First-principles data

DFT-HSE06 gives an atomically thin sheet of WSTe (two monolayers in the same orientation, sulfur above tellurium) a calculated band gap of 0.47 eV.
revPBE gives Zn3SSeTe (space group Cm) (remark: doubtful: it includes the strain energy of another functional's geometry) a formation energy of -0.62 eV/atom.